DFT results

[DFT-HSE06] zirconium molybdenum oxide (ZrMo2O8) (P-3m1), uniaxial [11-20] strain of +2%, laterally clamped: computed E_gap = 4.52 eV
[DFT-HSE06] Bi2YS4Cl (C2/m), at 1 GPa: computed E_gap = 2.48 eV